First-principles data

C₁₂H₂₈Cs₂MgN₁₂O₂₂ in P1̄ | HSE | computed E_g^dir: 6.08 eV | computed energy gap including spin-orbit interaction: 6.06 eV